First-principles data

Formula & Space group & Case & Functional & Result \\
\hline
Li$_2$PdSb & F$\bar{4}$3m & - & r2SCAN & mean atomic volume 16 A^3/atom \\
HfS$_2$ & P2$_1$/c & - & PBEsol & lowest optical phonon frequency at Γ (imaginary shown as negative) 73.29 cm-1 \\
Sn$_2$Sc$_2$Te$_5$ & P$\bar{3}$m1 & - & r2SCAN+rVV10 & formation energy per atom -0.9 eV per atom \\
H$_6$O$_2$ICl & R3m & -3% biaxial strain parallel to (0001) & HSE06+D3 & calculated band gap 5.6 eV \\